DFT results

compound & symmetry & case & theory & fraction of bulk bonds broken in the ideal cut (bond cutoff 3.51 Å) [%] & fraction of undercoordinated atoms in the ideal bulk-cut structure [%] \\
\hline
ScAl & Pm-3m & free-standing 0.76 nm diameter [100] nanowire, 8 atoms per repeat, as Al4Sc4 & DFT-r2SCAN & 38 & 100 \\